We ran HSE06 on CsKCdSiTe4 (No. 15) and found that its formation enthalpy is -0.7 eV per atom.